Compound  Symmetry  System  Functional  Remark  Highest-frequency Γ mode without LO–TO splitting [1/cm]
Y₂Al₃BN₆  P3m1, No. 156  -  MACE-MPA-0 (machine-learned potential)  without LO-TO splitting  1026
TaNbC  P3̄m1, No. 164  +1.5% biaxial strain in (112̄0), no Poisson relaxation  PET-OMat-S (machine-learned potential)  without LO-TO splitting  621